First-principles data

amorphous ZrHfON (30.7 at.% Zr, 5 at.% Hf, 50.2 at.% O and 14.1 at.% N) / r2SCAN with HSE06's shift (remark: a learned potential made the glass) / calculated optical band gap (Tauc) 3.48 eV / n(633 nm) 2.429
amorphous tantalum tellurium oxide (Te/(Ta+Te) = 0.18) / DFT-r2SCAN (remark: a learned potential made the glass) / static relative permittivity 21.2